First-principles data

Crystal	Case	Theory	Remark	Result
gas-phase silylation Si(CH3)3(N(CH3)2) + SiH4 → CH3Si(CH3)2SiH3 + HN(CH3)2	-	ωB97X-D3(BJ)	-	reaction entropy change ΔS at 298 K and a pressure of 1 bar 26.4 J/(mol K); zero-point vibrational energy contribution to the heat of reaction 9.4 kJ mol⁻¹
the aqueous conversion of [Ni(NH3)2(OH)(H2O)3]⁺ (octahedral, triplet) to [Ni(NH3)2(OH)(H2O)2]⁺ (square pyramidal, triplet)	balanced by liquid water	LC-ωPBE-D3(BJ)/SMD//B3LYP-D4 with no outer waters	not checked against measurements	standard Gibbs energy difference (products − reactants) at 25 °C 0.4 kJ mol⁻¹
Si(110) surface with its remaining dangling bonds terminated by H	reaction B(CH3)3(g) → B(CH3)2* + CH3* (dissociative adsorption) at two bonded surface atoms (bare Si and bare Si), A = 1.25 nm² per surface cell	rev-vdW-DF2//r²SCAN+rVV10	r2SCAN+rVV10 missed its lab check on barriers	activation energy from the adsorbed state 0.29 eV; ΔE$_{TS}$ with reactants at infinite separation as reference -0.06 eV; E$_a$,rev 1.71 eV; overall reaction barrier, maximum energy rise from any state to a subsequent state 0.29 eV
Cu$_2$O(100) slab with 5.6 bridge-bonded OH per nm² (native Cu oxide model)	HfCl4 adsorbed on a full inhibitor layer of aniline (bound by aniline + OH* → C6H6N* + H2O; 4.2 per nm²), less one molecule per cell,, 1.43 nm² supercell, gas pressure 10 Pa	transition-state theory on r²SCAN+rVV10	not checked against measurements; with estimated vibrations	base-10 logarithm of the equilibrium fractional coverage of the intact adsorbate at 250 °C, without reactions -0.2
reaction OH* → H* + O* on Co/Si-terminated CoSi(100) precovered with 15.4 Si per nm²	in-plane cell area 1.17 nm²	RPBE//rev-vdW-DF2	the barrier may be too high, as the path starts above the reactants' lowest state; the surface itself rearranges	difference in gas-referenced transition-state energy between the covered and clean surfaces (covered − clean) -0.19 eV
gas-phase dissociative electron attachment e⁻ + AlMe3(OH2) → AlMe2(OH2)⁻ (as loosely held pieces) + CH3	-	PBE0-D3(BJ)//ωB97X-D3(BJ)	not checked against measurements	0 K thermochemical limit for the reaction 2.76 eV
the aqueous cleavage of the Si-N bond of Si(NH2)2F-NHSiH3 (a cluster model of silicon nitride) by water (helped by acetic acid)	3 further explicit waters, etchant at 1 mol/L, associative path	ωB97M-V/SMD//B3LYP-D4	this method missed its lab check; the change with temperature is unreliable; probably overstates the barrier, as another protonated group would leave first; ωB97M-V's Si-N barriers are far below those from measured etch rates	activation free energy at 80 °C (largest rise from the reactants or any earlier minimum, on or off the pathway) 36.5 kJ mol⁻¹; log10 of the Eyring rate constant per bond (s⁻¹) at 80 °C and 1 M etchant 7.5
unsupported 8-cation-layer (101) slab cleaved from ferroelectric o-HfO$_2$ (Pca21)	polar axis: c, cell: 1x2 (73 Å²), positive face: F⁻ added, negative face: F replaces O, 3 of each per cell	r²SCAN on r²SCAN+rVV10 geometries	not checked against measurements	polymorph energy of the bulk from which the slab was cut, measured from the monoclinic (P21/c) bulk 61.7 meV per cation; E$_{vac}$ at the face with positive polarisation charge referenced to E$_{vac}$ at the face with negative polarisation charge 1.24 eV
the gas-phase ion-pair formation e⁻ + ZrCpH → ZrCp⁺ + H⁻ + e⁻	-	ωB97M-V//ωB97X-D3(BJ)	not checked against measurements	0 K thermochemical limit for the reaction 7.83 eV
face-centered cubic rhodium metal	Ni at a substitutional site ($\mathrm{Ni_{Rh}}$)	r2SCAN meta-GGA	-	solute local moment 0.9 μ_B; change in total magnetic moment due to the defect 2.5 μ_B
MoO$_2$F adsorbed on Si-precovered Mo(110) with 16.9 Si atoms per nm²	in-plane cell area 1.12 nm²	RPBE//rev-vdW-DF2	the same calculation in rev-vdW-DF2 missed its lab check on clean surfaces; the surface itself rearranges; the layer rearranges into a higher form than its reference, and a lower one may exist; an adsorbed state may be short-lived	ΔE$_{ads}$ (negative for stable adsorption) -1.78 eV; adsorption energy penalty vs. the clean surface (positive = weaker binding) 2.04 eV
Ta(CH$_3$)$_3$Cl$_2$* + NH$_3$* formation from Ta(CH$_3$)$_3$(NH$_3$)Cl$_2$* on the (10$\bar{1}$1) plane of ε-TaN with a terminating N layer	-	r²SCAN+rVV10//rev-vdW-DF2	the same calculation in rev-vdW-DF2 missed its lab check; the barrier may be far too high, as the path may not begin at the reactant's lowest pose	forward activation barrier from the adsorbed reactant 1.02 eV